Calculated properties

anatase TiO2 (I4_1/amd), substitutional Ni impurity at the Ti site, charge +2, spin 1, about C2 symmetry, nucleus: O with 1 Ni at 1.84 Å and 2 Ti at 2.16 to 2.37 Å, with the most spin, mean of 2 alike
functional: HSE06
remark: a lower, rearranged state exists
¹⁷O principal hyperfine coupling constant (smallest in magnitude): 30.3 MHz
¹⁷O HFC principal value A_ii (second largest in magnitude): 40.8 MHz
largest-magnitude principal value of the ¹⁷O hyperfine tensor: -163 MHz
core spin-polarisation contribution to A_iso(¹⁷O): 60.6 MHz

monoclinic HfO2 (P2_1/c), substitutional Si impurity at the Hf site paired with a substitutional Si impurity at the Hf site, charge -1, spin 1/2, about C1 symmetry, nucleus: O with 1 Si at 1.68 Å and 2 Hf at 2.10 to 2.18 Å, 1.68 Å from the atom with the most spin
functional: HSE06
remark: this charge is never the stable one
¹⁷O principal hyperfine coupling constant (smallest in magnitude): -39.7 MHz
¹⁷O HFC principal value A_ii (second largest in magnitude): -40.7 MHz
largest-magnitude principal value of the ¹⁷O hyperfine tensor: -69.1 MHz
core spin-polarisation contribution to A_iso(¹⁷O): 6.90 MHz

MgO (Fm-3m), Ga on Mg's site next to Ti on Mg's site, charge -1, spin 1, about C2v symmetry, nucleus: O with 4 Mg at 1.90 to 2.11 Å and 1 Ti at 2.16 Å, 2.16 Å from the atom with the most spin, mean of 2 alike
functional: HSE06
¹⁷O principal hyperfine coupling constant (smallest in magnitude): 2.54 MHz
¹⁷O HFC principal value A_ii (second largest in magnitude): -3.81 MHz
largest-magnitude principal value of the ¹⁷O hyperfine tensor: 4.04 MHz
core spin-polarisation contribution to A_iso(¹⁷O): 1.48 MHz

ordered Hf0.5Zr0.5O2 (Pc), substitutional Co impurity at the Hf site, polar orthorhombic phase, Hf and Zr in alternate (001) planes, charge +1, spin 1, about C1 symmetry, nucleus: O with 1 Co at 1.88 Å, 1 Hf at 2.14 Å and 2 Zr at 2.15 to 2.30 Å, 1.88 Å from the atom with the most spin
functional: HSE06
remark: a lower, rearranged state exists; the ground state is unsure
¹⁷O principal hyperfine coupling constant (smallest in magnitude): -1.89 MHz
¹⁷O HFC principal value A_ii (second largest in magnitude): -2.95 MHz
largest-magnitude principal value of the ¹⁷O hyperfine tensor: 12.6 MHz
core spin-polarisation contribution to A_iso(¹⁷O): -4.95 MHz

monoclinic Ga2O3, substitutional Sn impurity at the Ga site paired with a substitutional Mg impurity at the Ga site, charge +1, spin 1/2, on the Ga site with 6 O at a mean 2.00 Å and the Ga site with 6 O at a mean 2.00 Å, about C1 symmetry, nucleus: O with 3 Ga at 1.85 to 1.93 Å, 2.76 Å from the atom with the most spin
functional: HSE06
¹⁷O principal hyperfine coupling constant (smallest in magnitude): 0.78 MHz
¹⁷O HFC principal value A_ii (second largest in magnitude): 0.95 MHz
largest-magnitude principal value of the ¹⁷O hyperfine tensor: -17.1 MHz
core spin-polarisation contribution to A_iso(¹⁷O): 4.72 MHz

monoclinic ZrO2, F interstitial defect paired with a substitutional Al impurity at the Zr site, charge -1, spin 1/2, about C1 symmetry, nucleus: O with 1 O at 2.07 Å and 3 Zr at 2.09 to 2.18 Å, 2.07 Å from the atom with the most spin
functional: HSE06
remark: this charge is never the stable one
¹⁷O principal hyperfine coupling constant (smallest in magnitude): 5.26 MHz
¹⁷O HFC principal value A_ii (second largest in magnitude): 5.71 MHz
largest-magnitude principal value of the ¹⁷O hyperfine tensor: -173 MHz
core spin-polarisation contribution to A_iso(¹⁷O): 51.6 MHz

hafnon (HfSiO4), substitutional Co impurity at the Hf site, charge -3, spin 1, about C2v symmetry, nucleus: O with 1 Si at 1.60 Å, 1 Hf at 2.00 Å and 1 Co at 2.25 Å, 2.25 Å from the atom with the most spin, mean of 2 alike
functional: HSE06
¹⁷O principal hyperfine coupling constant (smallest in magnitude): -7.82 MHz
¹⁷O HFC principal value A_ii (second largest in magnitude): -7.97 MHz
largest-magnitude principal value of the ¹⁷O hyperfine tensor: -14.2 MHz
core spin-polarisation contribution to A_iso(¹⁷O): 0.74 MHz

wurtzite ZnO (P6_3mc), substitutional S impurity at the O site paired with a substitutional Cu impurity at the Zn site, charge +2, spin 1/2, about C1 symmetry, nucleus: O with 1 S at 1.65 Å and 2 Zn at 2.06 to 2.07 Å, 2.7 Å from the atom with the most spin
functional: HSE06
¹⁷O principal hyperfine coupling constant (smallest in magnitude): 3.62 MHz
¹⁷O HFC principal value A_ii (second largest in magnitude): 5.88 MHz
largest-magnitude principal value of the ¹⁷O hyperfine tensor: -7.27 MHz
core spin-polarisation contribution to A_iso(¹⁷O): 2.04 MHz

cubic Y2O3 (Ia-3), substitutional N impurity at the O site paired with a substitutional Ge impurity at the Y site, charge +1, spin 1/2, on the Y site with 6 O at a mean 2.28 Å, about C1 symmetry, nucleus: O with 1 Ge at 1.83 Å and 3 Y at 2.38 to 2.48 Å, 2.84 Å from the atom with the most spin
functional: HSE06
¹⁷O principal hyperfine coupling constant (smallest in magnitude): -1.58 MHz
¹⁷O HFC principal value A_ii (second largest in magnitude): -1.79 MHz
largest-magnitude principal value of the ¹⁷O hyperfine tensor: -13.0 MHz
core spin-polarisation contribution to A_iso(¹⁷O): 2.77 MHz

antiferrodistortive SrTiO3, substitutional Tc impurity at the Ti site, charge +1, spin 1, about C1 symmetry, nucleus: O with 1 Tc at 1.89 Å, 1 Ti at 2.09 Å and 2 Sr at 2.70 to 2.72 Å, 1.89 Å from the atom with the most spin, mean of 2 alike
functional: HSE06
remark: some of the distortion may be the host's own
¹⁷O principal hyperfine coupling constant (smallest in magnitude): 4.45 MHz
¹⁷O HFC principal value A_ii (second largest in magnitude): 8.41 MHz
largest-magnitude principal value of the ¹⁷O hyperfine tensor: -17.1 MHz
core spin-polarisation contribution to A_iso(¹⁷O): 3.93 MHz

corundum (Al2O3), Cu interstitial defect paired with a substitutional N impurity at the O site, charge +2, spin 1, about C1 symmetry, nucleus: O with 4 Al at 1.90 to 2.08 Å and 1 Cu at 2.01 Å, 2.01 Å from the atom with the most spin
functional: HSE06
¹⁷O principal hyperfine coupling constant (smallest in magnitude): -3.05 MHz
¹⁷O HFC principal value A_ii (second largest in magnitude): -3.14 MHz
largest-magnitude principal value of the ¹⁷O hyperfine tensor: -17.7 MHz
core spin-polarisation contribution to A_iso(¹⁷O): 3.38 MHz

c-BN, B vacancy paired with a substitutional O impurity at the N site, charge +1, spin 3/2, about C3v symmetry, nucleus: O with 3 B at 1.55 Å, part of the defect, 2.81 Å from the atom with the most spin
functional: HSE06
remark: a state with opposed spins is lower; not HSE06's ground state
¹⁷O principal hyperfine coupling constant (smallest in magnitude): -5.99 MHz
¹⁷O HFC principal value A_ii (second largest in magnitude): -5.99 MHz
largest-magnitude principal value of the ¹⁷O hyperfine tensor: -15.4 MHz
core spin-polarisation contribution to A_iso(¹⁷O): 2.68 MHz

alpha-quartz SiO2, Ir interstitial defect, charge 0, spin 1/2, about C1 symmetry, nucleus: O with 2 Si at 1.63 to 2.03 Å and 1 Ir at 1.97 Å, 1.97 Å from the atom with the most spin
functional: HSE06
¹⁷O principal hyperfine coupling constant (smallest in magnitude): 0.07 MHz
¹⁷O HFC principal value A_ii (second largest in magnitude): 2.39 MHz
largest-magnitude principal value of the ¹⁷O hyperfine tensor: -18.0 MHz
core spin-polarisation contribution to A_iso(¹⁷O): 2.73 MHz

α-quartz GeO2, substitutional Mg impurity at the Ge site, charge +1, spin 3/2, about C2 symmetry, nucleus: O with 1 Ge at 1.75 Å and 1 Mg at 1.90 Å, 3.06 Å from the atom with the most spin, mean of 2 alike
functional: HSE06
remark: a lower, rearranged state exists; the ground state is unsure
¹⁷O principal hyperfine coupling constant (smallest in magnitude): 14.2 MHz
¹⁷O HFC principal value A_ii (second largest in magnitude): 14.6 MHz
largest-magnitude principal value of the ¹⁷O hyperfine tensor: -60.5 MHz
core spin-polarisation contribution to A_iso(¹⁷O): 21.8 MHz

zircon-type ZrSiO4, H interstitial defect paired with a substitutional La impurity at the Zr site, charge -1, spin 1/2, about C1 symmetry, nucleus: O with 1 Si at 1.61 Å and 2 Zr at 2.18 to 2.21 Å, 2.21 Å from the atom with the most spin
functional: HSE06
remark: this charge is never the stable one
¹⁷O principal hyperfine coupling constant (smallest in magnitude): 1.06 MHz
¹⁷O HFC principal value A_ii (second largest in magnitude): 7.79 MHz
largest-magnitude principal value of the ¹⁷O hyperfine tensor: 8.23 MHz
core spin-polarisation contribution to A_iso(¹⁷O): 0.98 MHz

hexagonal La2O3 (P-3m1), substitutional Fe impurity at the La site, charge +2, spin 7/2, about Cs symmetry, nucleus: O with 1 Fe at 1.91 Å and 3 La at 2.48 to 2.62 Å, 1.91 Å from the atom with the most spin, mean of 2 alike
functional: HSE06
¹⁷O principal hyperfine coupling constant (smallest in magnitude): -5.85 MHz
¹⁷O HFC principal value A_ii (second largest in magnitude): -6.45 MHz
largest-magnitude principal value of the ¹⁷O hyperfine tensor: -9.00 MHz
core spin-polarisation contribution to A_iso(¹⁷O): 3.71 MHz